Calculated properties

compound	space group	theory	result
La2CoMnO6 (lanthanum cobalt manganite)	P21/c	r2SCAN+U	Co NQCC (absolute value) 107 MHz; highest ν_NQR(Co) 22.8 MHz; Vzz(Mn) -0.25 ×10²¹ V/m²; electric field gradient asymmetry η at the manganese nucleus 0.22; Mn NQCC (absolute value) 2.01 MHz; highest ν_NQR(Mn) 0.597 MHz
Hf2Co2Al	Cmmm	DFT-r2SCAN	Co NQCC (absolute value) 70.8 MHz; highest ν_NQR(Co) 14.9 MHz; Vzz(Al) -4.78 ×10²¹ V/m²; electric field gradient asymmetry η at the aluminum nucleus 0.46; Al NQCC (absolute value) 17.0 MHz; highest ν_NQR(Al) 4.90 MHz